Computed values

bare rutile SnO2(110), C atom (in C2H3O2; bonded to 2 O and C) of reacted acetic acid (split into C2H3O2 (on Sn) and H (on O)), coverage 0.78 per nm² by r²SCAN+rVV10 (remark: other products may be lower) -> shortest bond length C-O 1.27 Å, longest bond length C-O 1.28 Å, bond length C-C 1.49 Å, height above the adsorbate-free surface's top heavy atom 1.2 Å